Computed values

Within r2SCAN, GaI<sub>3</sub>O<sub>9</sub> (P6<sub>3</sub>, #173) (remark: doubtful) is found to have a hole effective mass (harmonic mean over directions) of 4.671 m₀.